Q: What does PBEsol give for hafnium triiodide (P63/mcm) (r2SCAN lattice parameters and atomic positions) (remark: without dispersion, so weakly bound layers or chains may lie too far apart)?
A: The ρλ along the a axis at constant λ is 100 ×10⁻¹⁶ Ω m², the ρλ along the c axis at constant λ is 27.5 ×10⁻¹⁶ Ω m² and the ρλ (constant λ, from direction-averaged σ) is 53.2 ×10⁻¹⁶ Ω m².